Calculated properties

wurtzite ZnO (space group P63mc), N on O's site next to a vacancy of Zn, net spin 2 μB at charge -1 and 1 μB at charge -2 | r²SCAN (remark: one charge is never the lowest (negative U); such barriers missed their lab check, and real ones can be far lower) | electron capture barrier E_b (classical, CCD, initial charge state q = -1): 0.01 eV | non-radiative electron-capture barrier by Marcus theory, starting from charge state -1: 0.02 eV | Marcus barrier for hole capture in charge state -2: 0.10 eV